Simulation summary

VAg2 (space group Immm) was studied in hybrid DFT (HSE06) (remark: not the ground state; doubtful), where its atomic volume equals 15.7 Å3/atom.